Computed values

Compound & Space group & Case & Method & Result \\
\hline
marcasite-type RuSb2 & Pnnm & neutral Ru vacancy, 24-atom cell, Ru-rich & SevenNet-l3i5 (machine-learned potential) & defect formation enthalpy ΔH_f 0.96 eV \\
hexagonal Rb₃Sb & P6₃/mmc, no. 194 & (0001) face, 11.1 Å thick film & PBEsol & mean distance to the closest neighbouring atom 3.679 Å; slab thickness d between the centres of the outermost atoms 9.256 Å; closest atom–atom distance 3.629 Å \\
ordered Hf₀.₅Ti₀.₅N & Pmmn, no. 59 & Hf_Ti×, 32-atom simulation cell, with respect to the elemental phases & PET-OMAD-S (machine-learned potential) & defect formation enthalpy ΔH_f 0.08 eV \\
NbSnS3Se & P3m1 & - & r²SCAN+rVV10 & density of states within about 0.4 eV of the Fermi energy 0.342 states/eV per atom \\